Computed values

amorphous In-Ga-Zn oxide (In:Ga:Zn = 5:1:3), O atom (bonded to 2 In and 1 Ga; 3.52 Å from the defect) at two interstitial H from a split H2 (charge 0; as one H on metal and a hydroxyl; the metals nearest to either H are Zn at 1.7 Å, Zn at 2.0 Å, In at 2.5 Å, In at 2.6 Å and In at 2.6 Å) by HSE06 on r2SCAN geometries (remark: such values missed their lab check; a learned potential made the glass) → oxygen-17 quadrupolar coupling C_Q 4.48 MHz
acetylacetone (enol) adsorbed on Si(100)-(2×1), with one Br on each dimer atom, non-dissociative adsorption, θ = 0.85 nm⁻² by r2SCAN+rVV10 (remark: not checked against measurements) → adsorption energy, negative when adsorption is favourable -0.47 eV
the reaction HCHO* → CH2* + O* on Ru(0001) precovered with 5.9 CH3 per nm², 1.02 nm² cell by harmonic transition-state theory on optB88-vdW//rev-vdW-DF2 (remark: the same calculation in rev-vdW-DF2 missed its lab check on clean surfaces' barriers) → log10 of the forward rate constant in s⁻¹ at 200 °C 6.1, log10 of the forward rate constant in s⁻¹ at 300 °C 7.4, log10 of the forward rate constant in s⁻¹ at 400 °C 8.4, log10 of the reverse rate constant in s⁻¹ at 300 °C, per site at unit coverages -0.9
TiN(111) with a full NH adlayer extending the nitrogen sublattice, C atom (in C6H18N3Zr; bonded to 3 H and N; one of 6 alike) of the adsorbed product of the step N-H* + Zr(NMe2)4 → N-Zr(NMe2)3* + HNMe2, adsorbed at an areal density of 1.08/nm² by r2SCAN ΔSCF on r2SCAN+rVV10 geometries (remark: not checked against measurements; an idealized termination; the product may have lower forms; the hole is probably overscreened in this small cell) → core-level C 1s binding-energy shift (relative to C bonded to 3 H and N in gaseous Zr(NMe2)4, a mean over 8 such atoms, after adding the adsorbate-free surface's work function) -2.31 eV, final-state (screening) part of the C 1s shift (relative to C bonded to 3 H and N in gaseous Zr(NMe2)4, a mean over 8 such atoms, after adding the adsorbate-free surface's work function) -1.29 eV
bare, unpassivated (1̄11) surface of the monoclinic polymorph of HfO₂, O atom (in C4H9O; bonded to C, and to Hf of the surface) of reacted tBuOH (split into C4H9O (on Hf) and H (on O)), adsorbed at an areal density of 0.76/nm² by PBEsol ΔSCF on r2SCAN+rVV10 geometries (remark: not checked against measurements; other products may be lower) → core-level O 1s binding-energy shift (relative to O bonded to H and C in gaseous tBuOH) -2.59 eV
hydroxyl-terminated bixbyite In₂O₃(111) with 3.4 bridging OH groups per square nanometer, N atom (in C4H13N2OSn; bonded to 2 C and Sn; accepting an H bond from O) of the adsorbed product of the step O-Sn(NMe2)3* + H2O → O-Sn(NMe2)2(OH)* + HNMe2 (earlier: Sn(NMe2)4 binds at O-H and loses NMe2 as HNMe2), adsorbed at an areal density of 0.56/nm² by r2SCAN ΔSCF on r2SCAN+rVV10 geometries (remark: its lab check passed, but had no case like this; the product may have lower forms) → N 1s binding energy (referenced to the vacuum level of the adsorbate-free surface, calibrated to one measured line) 402.68 eV
OH-terminated α-cristobalite SiO₂(101) with 4.9 OH nm⁻² as single silanols, reaction O-SiH2I* + O → O-SiHI* + OH (hydrogen abstraction by a radical; following O-H* + SiH2I2 → O-SiH2I* + HI; the grafted Si is bonded to one O of the surface), periodic cell with a 1.63 nm² cross section by RPBE//r2SCAN+rVV10 (remark: not checked against measurements; a structure isn't fully relaxed) → E(adsorbed products before desorption) − E(separated reactants) -1.16 eV, E_des of the gas-phase product 0.28 eV
neutral aqueous hydrolysis of Zr(OH)₃–OZr(OH)₃ (a cluster mimicking ZrO₂) at the Zr–O bond, 2 extra explicit H2O, pure water, hydrolysis reaction by PBE0-D3(BJ)/SMD//B3LYP-D4 (remark: this method missed its lab check; includes the metal's uptake of water; the metal may hold too few waters; forms with a further bridge, which can be much lower, were left out) → Gibbs energy change ΔG for forming the prereaction complex from the separated reactants at 25 °C -43.4 kJ mol⁻¹, relative Gibbs energy of the post-reaction complex (25 °C, separated reactants as zero) -4.4 kJ mol⁻¹
HfZrO4 (Pc), Al on Zr's site next to C on O's site, polar orthorhombic phase, Hf and Zr in alternate (001) planes, charge 0, spin 1/2, on the O site with 1 Hf and 2 Zr at a mean 2.11 Å, about C1 symmetry, nucleus: O with 2 Hf at 2.03 to 2.14 Å and 1 Zr at 2.09 Å, 2.73 Å from the atom with the most spin by HSE06 → ¹⁷O A-tensor eigenvalue of smallest magnitude -6.26 MHz, oxygen-17 hyperfine interaction tensor eigenvalue with the middle absolute value -6.47 MHz, ¹⁷O principal hyperfine coupling constant (largest in magnitude) -18.6 MHz, core spin-polarisation contribution to A_iso(¹⁷O) 3.15 MHz
β-Si₃N₄(0001) with NH₂ and NH coverages of 6.0 and 6.0 nm⁻², band of the symmetric N-H stretch of weakly hydrogen-bonded NH2 bonded to Si (one mode per cell) at the reacting site after the step N-H* + Si(nPr)(OMe)3 → N-Si(nPr)(OMe)2* + MeOH, lateral cell size 1.5 nm² by PBEsol (remark: not checked against measurements; the product may have lower forms) → infrared intensity I⊥ (per cell, field perpendicular to the surface plane) 0.6 km/mol
monoclinic B4 C1 (#8), bismuth incorporated on the carbon sublattice (Bi_C), Wyckoff 2a site with 6 B neighbours, mean distance 1.74 Å, chemical potentials set to the elemental phases by r2SCAN with HSE06 band edges (remark: not converged with the cell's size; not checked against measurements) → formation energy with the Fermi level at midgap 8.56 eV, equilibrium charge state for a mid-gap Fermi level 1 e
ZrF₄ (β polymorph), (1̄11) surface, ligand transfer F* + SiCl3(CH3) → Cl* + SiFCl2(CH3), which hands Cl to a top Zr atom (originally bonded to 6 F), lateral cell area of 1.80 nm² by rev-vdW-DF2//r2SCAN+rVV10 (remark: not checked against measurements) → adsorption energy before reaction (negative if bound) -0.45 eV, reaction energy from the separated reactants to the separated products -0.18 eV, energy of reaction from the isolated reactants to the adsorbed products, without desorption -0.66 eV, desorption energy of the volatile product 0.48 eV
zinc-blende AlP, tin incorporated on the phosphorus sublattice (Sn_P), charge state +1, 2 unpaired electrons, free-carrier scattering neglected by r2SCAN + T-matrix and Boltzmann transport (remark: this method missed its lab check on dopants that give free carriers; the defect's scattering is probably a little low; leaves out scattering by the defect's spin or reorientation; rough, as its electronic state depends on the k-points) → defect concentration at which κ_latt(300 K) is 10% below its defect-free value 1e+18 per cm³, defect concentration at which κ_latt(300 K) is 50% below its defect-free value 2.4e+19 per cm³
4H-SiC, zinc incorporated on the silicon sublattice (Zn_Si), Si(h) site, M = 2 μB (q = 0) and 1 μB (q = -1), metastable geometry in the 0 and -1 charge states by r2SCAN (remark: the spin is unsure; such values missed their lab check) → relaxation energy in charge state 0, from the equilibrium geometry of charge state -1 0.19 eV, S (q = 0, from the q = -1 geometry) 3.1, effective phonon energy ħΩ in charge state 0, along the 0/-1 configuration coordinate 44 meV, relaxation energy in charge state -1, from the equilibrium geometry of charge state 0 0.21 eV, S (q = -1, from the q = 0 geometry) 3.1, effective phonon energy ħΩ in charge state -1, along the 0/-1 configuration coordinate 51 meV
gallium nitride GaN, gold incorporated on the gallium sublattice (Au_Ga), charge -1, spin 1/2, about C3v symmetry, nucleus: N with 3 Ga at 1.92 Å and 1 Au at 2.15 Å, 2.15 Å from the atom with the most spin by r2SCAN on HSE06 geometries → ¹⁴N quadrupole coupling constant e²qQ/h 1.99 MHz, spin-up minus spin-down electron count in the atom's Voronoi cell 0.309 electrons
bare W(110), surface W atom (bonded to 10 W, and to N of the adsorbate; level with the adsorbate-free surface's top heavy atom; one of 2 alike) beside the adsorbed product of the step N2H4 → NHNH2* + H* (N2H4 dissociates at a bond to H), coverage 0.88 per nm² by r2SCAN ΔSCF on r2SCAN+rVV10 geometries (remark: its lab check passed, but had no case like this; the product may have lower forms) → W 4f7/2 binding energy (referenced to the Fermi level, calibrated to one measured line) 31.22 eV, W 4f7/2 chemical shift referenced to the substrate's own W 4f7/2 line -0.17 eV, W 4f7/2 core-level shift excluding final-state screening, relative to the same line of the substrate -0.04 eV, ΔBE_final(W 4f7/2) vs. substrate peak -0.13 eV
baddeleyite (ZrO₂), yttrium–hydrogen complex (Y_Zr–Hᵢ), charge +1, spin 1/2, about C1 symmetry, nucleus: Y with 7 O at 2.16 to 2.47 Å, part of the defect, 2.47 Å from the atom with the most spin by HSE06 (remark: a lower, rearranged state exists; the isotropic part lacks core polarization) → ⁸⁹Y Fermi contact coupling a_iso -0.62 MHz, ⁸⁹Y dipolar hyperfine coupling constant T (A∥ = A_iso + 2T) -1.97 MHz
cubic zirconium carbide ZrC (#225), fluorine interstitial (Fᵢ), a further low-energy defect structure, host C dislodged to an off-lattice position by F taking its site, 6 Zr and 1 C around the F atom, which lies 0.21 Å from the closest ideal C site by r2SCAN (remark: not checked against measurements) → ΔE without ZPE vs. the lowest-energy r2SCAN site (F next to 6 Zr and 1 C, host C off-lattice) 0.13 eV
amorphous GaZnO_x (Ga/Zn = 2/1), O atom (bonded to 2 Ga and 1 Zn; 3.63 Å from the defect) at interstitial H (charge -1; as H on metal; nearest metals Ga at 1.6 Å, Ga at 2.7 Å, Zn at 3.0 Å, Zn at 3.0 Å and Ga at 3.1 Å) by r2SCAN (remark: not checked against measurements; a learned potential made the glass; usually not the lowest form at this charge; without the cell's charged background, about 0.2 eV higher per unit of positive charge; with the core hole its sign may differ) → O 1s binding energy shift in the initial-state approximation, relative to the O mean in the pristine film -0.33 eV, initial-state O 1s core-level binding energy shift relative to the same atom in the defect-free structure -0.16 eV
free-standing (101̄0) film of 8 cation layers cut from hexagonal (P-3m1) La₂O₃, indexed with a = 3.9 Å, b = 3.9 Å, c = 6.1 Å, no adsorbates by one-shot HSE06 on r2SCAN+rVV10 orbitals and geometries (remark: this method missed its lab check; the k-mesh can miss a band edge) → IE from the bulk valence band edge (higher-E_vac face) 6.39 eV, ionisation energy from the bulk band edge (face with the lower vacuum level) 6.36 eV
reaction SiClF₃* → SiF₃* + Cl* on Si-terminated ZrSi₂(021) (axes c < a < b) by optB88-vdW//rev-vdW-DF2 (remark: the same calculation in rev-vdW-DF2 missed its lab check; DFT didn't follow the whole path) → energy barrier for the surface reaction from the adsorbed initial state 0.57 eV, apparent activation barrier, referenced to the gas-phase reactant 0.24 eV
AlAs (F-43m), in biaxial tension in (100), equal strains in the plane, free along its normal by r2SCAN → ε⊥ at biaxial strain ε∥ = 24% -31.5 %
V_O defect in amorphous SnO₂ by DD-PBE0 (remark: a learned potential made the glass; not checked against measurements; some of its traps are shallow in r2SCAN, and may ionise in a larger cell; at some sites another trap is over 1 eV lower) → standard deviation of the (+2/0) charge transition level over sites 0.60 eV, σ[ε(+2/0)] over sites, any downhill hops included for each charge state 0.54 eV, SD over sites of the +2/0 charge transition level, without a site change between charge states 0.53 eV
tetragonal SrTiO₃ (#140), sodium–hydrogen complex (Na_Sr–Hᵢ), charge 0, atom: Na with 1 H at 2.21 Å, 10 O at 2.41 to 3.05 Å and 2 Ti at 3.05 to 3.07 Å, part of the defect by r2SCAN → Na Bader charge q (ground state) 0.88 e